Calculated properties

According to r2SCAN+SOC + Boltzmann transport with a constant relaxation time, antiperovskite La3InC (r2SCAN-relaxed structure) (remark: the same calculation in r2SCAN missed its lab check on Hall coefficients for a constant mean free path) has a low-field Hall coefficient R0 at T = 295 K of 17.4 ×10⁻¹⁰ m³/C. At the r2SCAN+SOC + Boltzmann transport with a constant mean free path level, Zr5Sb4 (space group P63/mcm) (r2SCAN-relaxed structure) (remark: the same calculation in r2SCAN missed its lab check; the mean Hall coefficient's sign depends on the scattering that is assumed; so anisotropic that a polycrystal's value can lie far from the mean) shows an ordinary low-field Hall coefficient RH for B ∥ a at 295 K (negative for electrons) of -6.22 ×10⁻¹⁰ m³/C, a RH (ordinary, B → 0, B ∥ c, T = 295 K, negative if electron-like) of 15.6 ×10⁻¹⁰ m³/C and a direction-averaged initial slope dρ_H/dB of the ordinary Hall resistivity at 295 K (negative if electron-like) of 1.05 ×10⁻¹⁰ m³/C. At the LAK + Boltzmann transport with a constant relaxation time level, Sr10Al4Si6O (space group Immm) (r2SCAN structure, axes a < b < c) (remark: the same calculation in r2SCAN missed its lab check on Hall coefficients for a constant mean free path; the mean Hall coefficient's sign depends on the scattering that is assumed; so anisotropic that a polycrystal's value can lie far from the mean; numerically unsure, as it hardly conducts in one direction) shows an ordinary low-field Hall coefficient RH for B ∥ a at 295 K (negative for electrons) of -403 ×10⁻¹⁰ m³/C, a weak-field ordinary Hall coefficient at 295 K with the magnetic field along the b axis of -34.2 ×10⁻¹⁰ m³/C, a RH (ordinary, B → 0, B ∥ c, T = 295 K, negative if electron-like) of 11.5 ×10⁻¹⁰ m³/C and a direction-averaged initial slope dρ_H/dB of the ordinary Hall resistivity at 295 K (negative if electron-like) of -142 ×10⁻¹⁰ m³/C. According to r2SCAN + Boltzmann transport with a constant relaxation time, LaSn (space group Cmcm) (r2SCAN-relaxed structure, c < a < b) (remark: this method missed its lab check on Hall coefficients for a constant mean free path; so anisotropic that a polycrystal's value can lie far from the mean) has an ordinary low-field Hall coefficient RH for B ∥ a at 295 K (negative for electrons) of 1.75 ×10⁻¹⁰ m³/C, a weak-field ordinary Hall coefficient at 295 K with the magnetic field along the b axis of 11.9 ×10⁻¹⁰ m³/C, a RH (ordinary, B → 0, B ∥ c, T = 295 K, negative if electron-like) of 4.97 ×10⁻¹⁰ m³/C and a direction-averaged initial slope dρ_H/dB of the ordinary Hall resistivity at 295 K (negative if electron-like) of 6.21 ×10⁻¹⁰ m³/C. At the HSE06 + Boltzmann transport with a constant mean free path level, Sc2BC2 (space group I4/mmm) (r2SCAN-relaxed structure) (remark: the same calculation in r2SCAN missed its lab check; a component's sign depends on the scattering that is assumed) shows an ordinary low-field Hall coefficient RH for B ∥ a at 295 K (negative for electrons) of 0.480 ×10⁻¹⁰ m³/C, a RH (ordinary, B → 0, B ∥ c, T = 295 K, negative if electron-like) of -1.41 ×10⁻¹⁰ m³/C and a direction-averaged initial slope dρ_H/dB of the ordinary Hall resistivity at 295 K (negative if electron-like) of -0.149 ×10⁻¹⁰ m³/C. At the r2SCAN + Boltzmann transport with a constant relaxation time level, rock-salt zirconium monoarsenide (r2SCAN-relaxed structure) (remark: this method missed its lab check on Hall coefficients for a constant mean free path; the lattice has imaginary phonons at 295 K in one or more functionals) shows a low-field Hall coefficient R0 at T = 295 K of -2.24 ×10⁻¹⁰ m³/C. At the r2SCAN+SOC + Boltzmann transport with a constant relaxation time level, SrIrIn2 (space group Cmcm) (r2SCAN-relaxed structure, a < c < b) (remark: the same calculation in r2SCAN missed its lab check on Hall coefficients for a constant mean free path; the mean Hall coefficient's sign depends on the scattering that is assumed; so anisotropic that a polycrystal's value can lie far from the mean) shows an ordinary low-field Hall coefficient RH for B ∥ a at 295 K (negative for electrons) of 0.460 ×10⁻¹⁰ m³/C, a weak-field ordinary Hall coefficient at 295 K with the magnetic field along the b axis of 3.01 ×10⁻¹⁰ m³/C, a RH (ordinary, B → 0, B ∥ c, T = 295 K, negative if electron-like) of 1.25 ×10⁻¹⁰ m³/C and a direction-averaged initial slope dρ_H/dB of the ordinary Hall resistivity at 295 K (negative if electron-like) of 1.57 ×10⁻¹⁰ m³/C. At the r2SCAN+SOC + Boltzmann transport with a constant mean free path level, Ca7Ni4Sn13 (space group P4/m) (r2SCAN-relaxed structure) (remark: the same calculation in r2SCAN missed its lab check; so anisotropic that a polycrystal's value can lie far from the mean) shows an ordinary low-field Hall coefficient RH for B ∥ a at 295 K (negative for electrons) of 3.00 ×10⁻¹⁰ m³/C, a RH (ordinary, B → 0, B ∥ c, T = 295 K, negative if electron-like) of 30.5 ×10⁻¹⁰ m³/C and a direction-averaged initial slope dρ_H/dB of the ordinary Hall resistivity at 295 K (negative if electron-like) of 12.2 ×10⁻¹⁰ m³/C. According to r2SCAN + Boltzmann transport with a constant mean free path, CaIr2B2 (space group Fddd) (r2SCAN-optimized geometry with lattice parameters a < b < c) (remark: this method missed its lab check; the mean Hall coefficient's sign depends on the scattering that is assumed; the bands' parts of the mean Hall coefficient nearly cancel, so unequal scattering could change even its sign; so anisotropic that a polycrystal's value can lie far from the mean) has an ordinary low-field Hall coefficient RH for B ∥ a at 295 K (negative for electrons) of 17.8 ×10⁻¹⁰ m³/C, a weak-field ordinary Hall coefficient at 295 K with the magnetic field along the b axis of 8.05 ×10⁻¹⁰ m³/C, a RH (ordinary, B → 0, B ∥ c, T = 295 K, negative if electron-like) of -10.4 ×10⁻¹⁰ m³/C and a direction-averaged initial slope dρ_H/dB of the ordinary Hall resistivity at 295 K (negative if electron-like) of 5.17 ×10⁻¹⁰ m³/C. According to PBEsol + Boltzmann transport with a constant mean free path, Zr5ZnSn3 (space group P63/mcm) (r2SCAN-relaxed structure) (remark: the same calculation in r2SCAN missed its lab check; so anisotropic that a polycrystal's value can lie far from the mean) has an ordinary low-field Hall coefficient RH for B ∥ a at 295 K (negative for electrons) of -3.16 ×10⁻¹⁰ m³/C, a RH (ordinary, B → 0, B ∥ c, T = 295 K, negative if electron-like) of 14.0 ×10⁻¹⁰ m³/C and a direction-averaged initial slope dρ_H/dB of the ordinary Hall resistivity at 295 K (negative if electron-like) of 2.57 ×10⁻¹⁰ m³/C. At the HSE06 + Boltzmann transport with a constant mean free path level, Ca2InN (space group Cmcm) (r2SCAN structure, axes a < c < b) (remark: the same calculation in r2SCAN missed its lab check; so anisotropic that a polycrystal's value can lie far from the mean; numerically unsure, as it hardly conducts in one direction) shows an ordinary low-field Hall coefficient RH for B ∥ a at 295 K (negative for electrons) of 8.07 ×10⁻¹⁰ m³/C, a weak-field ordinary Hall coefficient at 295 K with the magnetic field along the b axis of 6.18 ×10⁻¹⁰ m³/C, a RH (ordinary, B → 0, B ∥ c, T = 295 K, negative if electron-like) of 38.7 ×10⁻¹⁰ m³/C and a direction-averaged initial slope dρ_H/dB of the ordinary Hall resistivity at 295 K (negative if electron-like) of 17.7 ×10⁻¹⁰ m³/C. According to PBEsol + Boltzmann transport with a constant relaxation time, CrB-type ScSi (space group Cmcm) (r2SCAN structure, axes c < a < b) (remark: the same calculation in r2SCAN missed its lab check on Hall coefficients for a constant mean free path; so anisotropic that a polycrystal's value can lie far from the mean) has an ordinary low-field Hall coefficient RH for B ∥ a at 295 K (negative for electrons) of 0.572 ×10⁻¹⁰ m³/C, a weak-field ordinary Hall coefficient at 295 K with the magnetic field along the b axis of 2.99 ×10⁻¹⁰ m³/C, a RH (ordinary, B → 0, B ∥ c, T = 295 K, negative if electron-like) of 7.85 ×10⁻¹⁰ m³/C and a direction-averaged initial slope dρ_H/dB of the ordinary Hall resistivity at 295 K (negative if electron-like) of 3.80 ×10⁻¹⁰ m³/C. At the PBEsol + Boltzmann transport with a constant mean free path level, Cs (space group P63/mmc) (r2SCAN structure) (remark: the same calculation in r2SCAN missed its lab check) shows an ordinary low-field Hall coefficient RH for B ∥ a at 295 K (negative for electrons) of -6.34 ×10⁻¹⁰ m³/C, a RH (ordinary, B → 0, B ∥ c, T = 295 K, negative if electron-like) of -4.21 ×10⁻¹⁰ m³/C and a direction-averaged initial slope dρ_H/dB of the ordinary Hall resistivity at 295 K (negative if electron-like) of -5.63 ×10⁻¹⁰ m³/C. According to r2SCAN+SOC + Boltzmann transport with a constant mean free path, LaPtGe (space group I41md) (r2SCAN structure) (remark: the same calculation in r2SCAN missed its lab check) has an ordinary low-field Hall coefficient RH for B ∥ a at 295 K (negative for electrons) of 2.60 ×10⁻¹⁰ m³/C, a RH (ordinary, B → 0, B ∥ c, T = 295 K, negative if electron-like) of -0.563 ×10⁻¹⁰ m³/C and a direction-averaged initial slope dρ_H/dB of the ordinary Hall resistivity at 295 K (negative if electron-like) of 1.54 ×10⁻¹⁰ m³/C. According to PBEsol + Boltzmann transport with a constant mean free path, HfRhSn (space group P-62c) (r2SCAN-relaxed structure) (remark: the same calculation in r2SCAN missed its lab check; so anisotropic that a polycrystal's value can lie far from the mean) has an ordinary low-field Hall coefficient RH for B ∥ a at 295 K (negative for electrons) of -5.16 ×10⁻¹⁰ m³/C, a RH (ordinary, B → 0, B ∥ c, T = 295 K, negative if electron-like) of -28.1 ×10⁻¹⁰ m³/C and a direction-averaged initial slope dρ_H/dB of the ordinary Hall resistivity at 295 K (negative if electron-like) of -12.8 ×10⁻¹⁰ m³/C. At the LAK + Boltzmann transport with a constant relaxation time level, Pd5CdP (space group P4/mmm) (r2SCAN-relaxed structure) (remark: the same calculation in r2SCAN missed its lab check on Hall coefficients for a constant mean free path; the mean Hall coefficient's sign depends on the scattering that is assumed) shows an ordinary low-field Hall coefficient RH for B ∥ a at 295 K (negative for electrons) of 0.841 ×10⁻¹⁰ m³/C, a RH (ordinary, B → 0, B ∥ c, T = 295 K, negative if electron-like) of -1.47 ×10⁻¹⁰ m³/C and a direction-averaged initial slope dρ_H/dB of the ordinary Hall resistivity at 295 K (negative if electron-like) of 0.072 ×10⁻¹⁰ m³/C. At the PBEsol + Boltzmann transport with a constant mean free path level, LaNi2Sn2 (space group I4/mmm) (r2SCAN-relaxed structure) (remark: the same calculation in r2SCAN missed its lab check) shows an ordinary low-field Hall coefficient RH for B ∥ a at 295 K (negative for electrons) of 2.35 ×10⁻¹⁰ m³/C, a RH (ordinary, B → 0, B ∥ c, T = 295 K, negative if electron-like) of -0.019 ×10⁻¹⁰ m³/C and a direction-averaged initial slope dρ_H/dB of the ordinary Hall resistivity at 295 K (negative if electron-like) of 1.56 ×10⁻¹⁰ m³/C. According to HSE06 + Boltzmann transport with a constant mean free path, Pd5TlP (space group P4/mmm) (r2SCAN-relaxed structure) (remark: the same calculation in r2SCAN missed its lab check; the mean Hall coefficient's sign depends on the scattering that is assumed) has an ordinary low-field Hall coefficient RH for B ∥ a at 295 K (negative for electrons) of -4.23 ×10⁻¹⁰ m³/C, a RH (ordinary, B → 0, B ∥ c, T = 295 K, negative if electron-like) of 5.70 ×10⁻¹⁰ m³/C and a direction-averaged initial slope dρ_H/dB of the ordinary Hall resistivity at 295 K (negative if electron-like) of -0.921 ×10⁻¹⁰ m³/C. At the LAK + Boltzmann transport with a constant relaxation time level, CaAu4Cd2 (space group I4/mmm) (r2SCAN structure) (remark: the same calculation in r2SCAN missed its lab check on Hall coefficients for a constant mean free path; a component's sign depends on the scattering that is assumed) shows an ordinary low-field Hall coefficient RH for B ∥ a at 295 K (negative for electrons) of 2.11 ×10⁻¹⁰ m³/C, a RH (ordinary, B → 0, B ∥ c, T = 295 K, negative if electron-like) of 4.39 ×10⁻¹⁰ m³/C and a direction-averaged initial slope dρ_H/dB of the ordinary Hall resistivity at 295 K (negative if electron-like) of 2.87 ×10⁻¹⁰ m³/C. At the LAK + Boltzmann transport with a constant mean free path level, Sr2Rh (space group Fm-3m) (r2SCAN structure) (remark: the same calculation in r2SCAN missed its lab check; the lattice has imaginary phonons at 295 K in one or more functionals) shows a low-field Hall coefficient R0 at T = 295 K of -1.14 ×10⁻¹⁰ m³/C. According to r2SCAN + Boltzmann transport with electron-phonon scattering, V3B4 (space group Immm) (cell setting with a < b < c) (remark: this method missed its lab check on Hall coefficients for a constant mean free path) has an ordinary low-field Hall coefficient RH for B ∥ a at 295 K (negative for electrons) of -3.39 ×10⁻¹⁰ m³/C, a weak-field ordinary Hall coefficient at 295 K with the magnetic field along the b axis of -0.853 ×10⁻¹⁰ m³/C, a RH (ordinary, B → 0, B ∥ c, T = 295 K, negative if electron-like) of -1.46 ×10⁻¹⁰ m³/C, a direction-averaged initial slope dρ_H/dB of the ordinary Hall resistivity at 295 K (negative if electron-like) of -1.90 ×10⁻¹⁰ m³/C and a lattice-scattering-limited Hall mobility at 295 K based on averages over directions of 19 cm² V⁻¹ s⁻¹. At the HSE06 + Boltzmann transport with a constant mean free path level, Ba2BiSb2 (space group Immm) (r2SCAN-optimized geometry with lattice parameters a < b < c) (remark: the same calculation in r2SCAN missed its lab check; without dispersion, so weakly bound layers or chains may lie too far apart; a component's sign depends on the scattering that is assumed; so anisotropic that a polycrystal's value can lie far from the mean; numerically unsure, as it hardly conducts in one direction) shows an ordinary low-field Hall coefficient RH for B ∥ a at 295 K (negative for electrons) of -7.52 ×10⁻¹⁰ m³/C, a weak-field ordinary Hall coefficient at 295 K with the magnetic field along the b axis of 7.79 ×10⁻¹⁰ m³/C, a RH (ordinary, B → 0, B ∥ c, T = 295 K, negative if electron-like) of 8.14 ×10⁻¹⁰ m³/C and a direction-averaged initial slope dρ_H/dB of the ordinary Hall resistivity at 295 K (negative if electron-like) of 2.80 ×10⁻¹⁰ m³/C. At the r2SCAN + Boltzmann transport with a constant mean free path level, L12 ZrRh3 (r2SCAN-relaxed structure) (remark: this method missed its lab check) shows a low-field Hall coefficient R0 at T = 295 K of 1.15 ×10⁻¹⁰ m³/C. At the r2SCAN+SOC + Boltzmann transport with a constant relaxation time level, NiGa5 (space group I4/mcm) (r2SCAN-relaxed structure) (remark: the same calculation in r2SCAN missed its lab check on Hall coefficients for a constant mean free path; the mean Hall coefficient's sign depends on the scattering that is assumed; so anisotropic that a polycrystal's value can lie far from the mean) shows an ordinary low-field Hall coefficient RH for B ∥ a at 295 K (negative for electrons) of 3.82 ×10⁻¹⁰ m³/C, a RH (ordinary, B → 0, B ∥ c, T = 295 K, negative if electron-like) of 3.82 ×10⁻¹⁰ m³/C and a direction-averaged initial slope dρ_H/dB of the ordinary Hall resistivity at 295 K (negative if electron-like) of 3.82 ×10⁻¹⁰ m³/C. According to LAK + Boltzmann transport with a constant relaxation time, Hf2Ag (space group I4/mmm) (r2SCAN-relaxed structure) (remark: the same calculation in r2SCAN missed its lab check on Hall coefficients for a constant mean free path) has an ordinary low-field Hall coefficient RH for B ∥ a at 295 K (negative for electrons) of 7.68 ×10⁻¹⁰ m³/C, a RH (ordinary, B → 0, B ∥ c, T = 295 K, negative if electron-like) of 2.32 ×10⁻¹⁰ m³/C and a direction-averaged initial slope dρ_H/dB of the ordinary Hall resistivity at 295 K (negative if electron-like) of 5.90 ×10⁻¹⁰ m³/C. According to PBEsol + Boltzmann transport with a constant relaxation time, YPt2Si2 (space group I4/mmm) (r2SCAN-relaxed structure) (remark: the same calculation in r2SCAN missed its lab check on Hall coefficients for a constant mean free path) has an ordinary low-field Hall coefficient RH for B ∥ a at 295 K (negative for electrons) of 1.81 ×10⁻¹⁰ m³/C, a RH (ordinary, B → 0, B ∥ c, T = 295 K, negative if electron-like) of -1.06 ×10⁻¹⁰ m³/C and a direction-averaged initial slope dρ_H/dB of the ordinary Hall resistivity at 295 K (negative if electron-like) of 0.851 ×10⁻¹⁰ m³/C. At the LAK + Boltzmann transport with a constant relaxation time level, Na3Cu4S4 (space group Pbam) (r2SCAN-relaxed structure, c < a < b) (remark: the same calculation in r2SCAN missed its lab check on Hall coefficients for a constant mean free path; the mean Hall coefficient's sign depends on the scattering that is assumed; so anisotropic that a polycrystal's value can lie far from the mean; numerically unsure, as it hardly conducts in one direction) shows an ordinary low-field Hall coefficient RH for B ∥ a at 295 K (negative for electrons) of -0.154 ×10⁻¹⁰ m³/C, a weak-field ordinary Hall coefficient at 295 K with the magnetic field along the b axis of -4.61 ×10⁻¹⁰ m³/C, a RH (ordinary, B → 0, B ∥ c, T = 295 K, negative if electron-like) of 51.8 ×10⁻¹⁰ m³/C and a direction-averaged initial slope dρ_H/dB of the ordinary Hall resistivity at 295 K (negative if electron-like) of 15.7 ×10⁻¹⁰ m³/C. According to LAK + Boltzmann transport with a constant relaxation time, Nb4V2Si5 (space group Ibam) (r2SCAN-relaxed structure, c < a < b) (remark: the same calculation in r2SCAN missed its lab check on Hall coefficients for a constant mean free path; a component's sign depends on the scattering that is assumed) has an ordinary low-field Hall coefficient RH for B ∥ a at 295 K (negative for electrons) of -4.97 ×10⁻¹⁰ m³/C, a weak-field ordinary Hall coefficient at 295 K with the magnetic field along the b axis of -3.85 ×10⁻¹⁰ m³/C, a RH (ordinary, B → 0, B ∥ c, T = 295 K, negative if electron-like) of -0.695 ×10⁻¹⁰ m³/C and a direction-averaged initial slope dρ_H/dB of the ordinary Hall resistivity at 295 K (negative if electron-like) of -3.17 ×10⁻¹⁰ m³/C. According to r2SCAN + Boltzmann transport with a constant mean free path, BaRhIn2 (space group Cmcm) (r2SCAN-relaxed structure, a < c < b) (remark: this method missed its lab check; the bands' parts of the mean Hall coefficient nearly cancel, so unequal scattering could change even its sign) has an ordinary low-field Hall coefficient RH for B ∥ a at 295 K (negative for electrons) of -4.46 ×10⁻¹⁰ m³/C, a weak-field ordinary Hall coefficient at 295 K with the magnetic field along the b axis of 2.88 ×10⁻¹⁰ m³/C, a RH (ordinary, B → 0, B ∥ c, T = 295 K, negative if electron-like) of 3.04 ×10⁻¹⁰ m³/C and a direction-averaged initial slope dρ_H/dB of the ordinary Hall resistivity at 295 K (negative if electron-like) of 0.486 ×10⁻¹⁰ m³/C. According to r2SCAN+SOC + Boltzmann transport with a constant relaxation time, YPt2Sn (space group P63/mmc) (r2SCAN structure) (remark: the same calculation in r2SCAN missed its lab check on Hall coefficients for a constant mean free path; so anisotropic that a polycrystal's value can lie far from the mean) has an ordinary low-field Hall coefficient RH for B ∥ a at 295 K (negative for electrons) of 1.01 ×10⁻¹⁰ m³/C, a RH (ordinary, B → 0, B ∥ c, T = 295 K, negative if electron-like) of 6.18 ×10⁻¹⁰ m³/C and a direction-averaged initial slope dρ_H/dB of the ordinary Hall resistivity at 295 K (negative if electron-like) of 2.74 ×10⁻¹⁰ m³/C. At the r2SCAN + Boltzmann transport with a constant relaxation time level, SrMg (space group Pm-3m) (r2SCAN-relaxed structure) (remark: this method missed its lab check on Hall coefficients for a constant mean free path) shows a low-field Hall coefficient R0 at T = 295 K of 1.30 ×10⁻¹⁰ m³/C. At the LAK + Boltzmann transport with a constant mean free path level, LiLaBi2 (space group P4/nmm) (r2SCAN-relaxed structure) (remark: the same calculation in r2SCAN missed its lab check; without dispersion, so weakly bound layers or chains may lie too far apart; so anisotropic that a polycrystal's value can lie far from the mean) shows an ordinary low-field Hall coefficient RH for B ∥ a at 295 K (negative for electrons) of 1.40 ×10⁻¹⁰ m³/C, a RH (ordinary, B → 0, B ∥ c, T = 295 K, negative if electron-like) of 5.76 ×10⁻¹⁰ m³/C and a direction-averaged initial slope dρ_H/dB of the ordinary Hall resistivity at 295 K (negative if electron-like) of 2.85 ×10⁻¹⁰ m³/C.